Computed values

tetragonal Ti2CaBaO6 (space group #121), (100)-plane biaxial strain: +3.6%, cell clamped out of plane | PET-MAD-S 1.6 (machine-learned potential) | elastic strain energy 37.93 meV per atom | average of the two in-plane principal stresses (tension taken as positive) 12.90 GPa
trigonal FeCdCuF6 (space group #163) | r2SCAN meta-GGA | largest on-site spin moment 4.120 μ_B
L21 GaMnCo2, under an applied pressure of 12 GPa | GGA-PBEsol | cell volume per atom 10.6 Å³ per atom
trigonal ScBP2 (space group #164) | PET-OMat-S (machine-learned potential) | formation energy from the elements -0.41 eV per atom
In3P2Sb (space group P3m1) | PBE+D3(BJ) | formation energy from the elements -0.11 eV per atom
tetragonal HfFe2BaO6 (space group #123) | GGA-PBE | near-Fermi-level density of states (DOS, window half-width ≈ 0.2 eV) 0.524 states/eV per atom | spin polarization near EF -52.10 % | largest on-site spin moment 1.843 μ_B
orthorhombic MoWSn2S8 (space group #25) | GGA-PBE (remark: doubtful: it includes the strain energy of another functional's geometry) | formation energy from the elements -0.27 eV per atom
Sn2SeTe, sheet, +1% biaxial strain in its plane | GGA-PBEsol | calculated bandgap 0.58 eV
monoclinic Ga2InYO6 (space group #8) | GGA-PBE | cell volume per atom 12.8 Å³ per atom
rhombohedral SnZn2GeO6 (space group #146) | GGA-PBE | cell volume per atom 10.8 Å³ per atom
FeSnF4 (space group Cmmm) | GGA-PBEsol (remark: doubtful: it includes the strain energy of another functional's geometry) | formation energy from the elements -1.94 eV per atom
Heusler SnMnRu2 | r2SCAN meta-GGA (remark: not the ground state) | K0 203 GPa
Bi3SbTe6, 2D form, +1.6% equibiaxial in-plane strain | MS2 | elastic strain energy 3.405 meV per atom | mean in-plane stress (σxx + σyy)/2 (negative in compression) 1.095 N/m
AuGaSeTe (space group P4mm) | PET-OMat-S (machine-learned potential) (remark: without LO-TO splitting) | ω_max(Γ) 147 cm^-1
hexagonal ZnMg14Sb (space group #187) | r2SCAN+rVV10 | near-Fermi-level density of states (DOS, window half-width ≈ 0.4 eV) 0.363 states/eV per atom
trigonal Bi3Te2Se (space group #156), uniaxial [1-100] strain of -3% | PBE+D3(BJ) | unit-cell parameter a 4.262 angstrom | cell parameter along the c axis 23.64 angstrom | density ρ 8.424 g cm⁻³ | average distance from each atom to its closest neighbor 3.029 angstrom | minimum first-shell distance around Se 2.895 angstrom | longest Se bond length in the first coordination shell 3.097 angstrom
monoclinic ordered Sn0.125Si0.375Ge0.5 (space group #8), +0.75% biaxial strain parallel to (100) | r2SCAN meta-GGA | near-Fermi-level density of states (DOS, window half-width ≈ 0.2 eV) 0.016 states/eV per atom | elastic strain energy 1.440 meV per atom | average of the two in-plane principal stresses (tension taken as positive) 1.327 GPa
tetragonal Cu8GdP4 (space group #87) | PBE+U | largest on-site spin moment 6.900 μ_B
orthorhombic TiHfN (space group #65), uniaxial [010] strain of +1.2% | GGA-PBEsol | near-Fermi-level density of states (DOS, window half-width ≈ 0.2 eV) 0.460 states/eV per atom | elastic strain energy 2.331 meV per atom | uniaxial tensile stress (negative in compression) 4.489 GPa
Cu2ZnSnS4 (space group I-4), +1% biaxial strain in the (001) plane | GGA-PBE | elastic strain energy 0.889 meV per atom | average of the two in-plane principal stresses (tension taken as positive) 0.770 GPa
cubic NbVC2 (space group #227) | GGA-PBE | near-Fermi-level density of states (DOS, window half-width ≈ 0.4 eV) 0.453 states/eV per atom
orthorhombic Mg6SeTe5 (space group #65) | GGA-PBEsol (remark: without LO-TO splitting) | ω_max(Γ) 220 cm^-1
orthorhombic Cd3TeS2 (space group #36), +3.6% [100] uniaxial strain, lateral dimensions fixed | HSE06@PBE | calculated minimum direct band gap 1.619 eV
rhombohedral yttrium orthoaluminate (space group #155) | DFT-LDA | calculated minimum direct band gap 4.127 eV